Calculations on ZnNa6Se2S2 (Cmc21) with r²SCAN+D3(BJ) (remark: doubtful: it includes the strain energy of another functional's geometry) yield an energy of mixing from Na6ZnSe4 and Na6ZnS4 in the P63mc structure of 1.099 meV/atom.